First-principles data

SiC(110) [F4̄3m] covered by Se(101̄0) [P3₁21]
functional: r2SCAN+rVV10
work of separation W_sep: 1.31 J m⁻²
shortest interatomic distance across the interface: 2.02 angstrom
interfacial dipole shift: -0.58 eV